At the RPBE level, W self-diffusion along the coincidence interface of W(110) with Al-terminated α-Al2O3(0001) (coincidence-site match of 11:4 surface cells, θ = 7.1°, Al2O3 strain 3%, -3.4%) (remark: the same calculation in r2SCAN missed its lab check; an idealized interface; metastable, as the host can rebuild around the defect; the cell's two interfaces act on each other across the thin layer) shows an E^f_SIA (W) of 0.46 eV. At the r2SCAN+rVV10 level, the band of the bend of CH bonded to two C and Pt (mixed with the C-C stretch of CH bonded to two C and Pt; the 3rd highest in wavenumber of 5 such; 3 modes per cell) at the reacting site after the step Pt(MeCp)Me3 → C9H15Pt* + H* (Pt(MeCp)Me3 dissociates at a C-H bond of the ring's methyl) on Ru(0001), with a quarter layer of O in hcp hollows (2×2) (computational cell 1.0 nm² in area) (remark: such values missed their lab check in r2SCAN+rVV10; the product may have lower forms) shows an intensity-weighted average harmonic wavenumber of 1062 cm-1 and a harmonic band position after H → D exchange of 781 cm-1. At the ωB97M-V/SMD//B3LYP-D4 with 12 explicit outer waters plus a DLPNO-CCSD(T) correction found without them level, the aqueous equilibrium [Bi(C2H8NO)(OH)(H2O)5]³⁺ ⇌ [Bi(C2H7NO)(OH)(H2O)3]²⁺ + 2 H2O + H⁺ (ligand, in any protonation state: ethanolamine) (remark: the same calculation in ωB97M-V/SMD missed its lab check; the method's mean absolute error on like measurements is 1.9 log units) shows an ionisation constant pKa at 25 °C of 0.6. At the RPBE//r2SCAN+rVV10 level, the reaction Cl* + H* → HCl(g) (recombinative desorption) at the two atoms of one dimer (Ga-Cl and As-H) on otherwise clean GaAs(001)–c(4 × 4)-α (the block's central dimer, A_cell = 1.28 nm²) (remark: r2SCAN+rVV10 missed its lab check on barriers) shows an energy barrier of 1.03 eV, a reverse barrier from the adsorbed products of 0.38 eV and an energetic span of the reaction path, desorption included (largest rise from any state to a later one) of 1.03 eV. At the DFT-HSE06 level, B on Si's site with added H near the interface of pseudomorphic Si0.75Ge0.25 on Si(001) (z = 0.7 Å into Si, with z = 0 at interface 1) (remark: one site in one model; the passivant doesn't stay bonded at the defect) shows a M_tot (spin) for charge state -1 of 1 μ_B and a largest atomic Hirshfeld spin population, on H, charge state -1 of 0.16 μ_B. According to r2SCAN molecular dynamics, one impact of a neutral 25 eV He atom on amorphous Si3N4 bearing fluorine and NH in a rearranged geometry (normal incidence, aimed 0.1 Å from the highest Si atom, on a line passing 0.69 Å from an F 0.6 Å above the top and 0.10 Å from an Si 0.8 Å below the top, slab at 0 K, depths below the host's highest atom, negative above it) (remark: one trajectory, not a mean; a learned potential made the glass) has a kinetic energy of the target slab 11 fs into the simulation of 4.63 eV, a kinetic energy of the target slab 13.3 fs into the simulation of 4.76 eV, a kinetic energy of the target slab 23.9 fs into the simulation of 8.82 eV, a kinetic energy of the target slab 36.4 fs into the simulation of 6.68 eV, a kinetic energy of the target slab 44.9 fs into the simulation of 5.59 eV and a kinetic energy of the target slab 56.1 fs into the simulation of 4.28 eV. According to RPBE//r2SCAN+rVV10, the reaction NMe2* + H* → HNMe2 (ligand's removal by adsorbed hydrogen; following HNMe2 → NMe2* + H*) on Ta(110) clean surface (slab model with a 1.23 nm² lateral cell) (remark: not checked against measurements) has an energy barrier of 1.50 eV, a reverse barrier from the adsorbed products of 0.78 eV and an energetic span of the reaction path, desorption included (largest rise from any state to a later one) of 1.50 eV. At the PBEsol ΔSCF on r2SCAN+rVV10 geometries level, a Si atom (in SiH2; bonded to 2 H, and to 2 O of the surface) of the adsorbed product of the step O-H* + O-SiH2Cl* → (O)2SiH2* + HCl (earlier: SiH2Cl2 binds at O-H and loses Cl as HCl) on silicon (100) surface (2×1) whose dimers each carry one hydrogen atom and one OH group, with all the groups on the same side of the row (at a coverage of 0.85/nm²) (remark: not checked against measurements; the surface is metastable, as it has a lower form; the product may have lower forms) shows a Si 2p3/2 CLS (reference: Si bonded to 2 H and 2 Cl in SiH2Cl2 gas) of -2.48 eV.